First-principles data

Q: What does HSEsol give for As1 Ge1 La2 Ni2 (space group P-6m2)?
A: The computed energy gap is 0.00 eV.

Task: estimate the HSE06+D3(BJ) result for Ta2CTe2 (space group R-3m).
Answer: computed energy gap 0.00 eV

Q: What does HSE06 give for Bi1 Co2 Mn1 (space group Immm)?
A: The computed energy gap is 0.00 eV.

Experimentally, Se (trigonal) has a band gap of 1.8 eV (300 K, direct).
Task: estimate the PBEsol+D3 result for selenium (space group P3221).
Answer: computed energy gap 1.04 eV

Task: estimate the HSE06 result for Nb1 Ru1 Zr1 (space group I4mm).
Answer: computed energy gap 0.00 eV

Task: estimate the PBEsol result for Al1 Au1 S2 (space group P3m1) (same cell size and shape as AgAlS2).
Answer: computed energy gap 1.05 eV

Q: What does HSE12 give for Ga1 P1 Zr2 (space group R-3m)?
A: The computed energy gap is 0.00 eV.

Experimentally, CdSe (P63mc) at ambient pressure has a band gap of 1.7 eV (bulk).
Q: What does HISS+SOC give for CdSe (space group P21/m) (at 1.5 GPa)?
A: The computed energy gap is 1.35 eV.

Q: What does LDA give for Al1 As2 Ga1 In2 Sb2 (space group P1) (remark: doubtful: the result may owe much to the strain of another method's geometry)?
A: The computed energy gap is 0.00 eV.

Task: estimate the rev-vdW-DF2 result for Se3 Sn6 Te1 (space group Amm2).
Answer: computed energy gap 0.00 eV

Task: estimate the HSE06 result for Al5 As2 P2 Sb1 (space group Imm2) (2 GPa).
Answer: computed energy gap 1.50 eV

Q: What does TM give for Mg1 Pb4 S1 Se1 Te3 (space group Cm)?
A: The computed energy gap is 0.69 eV.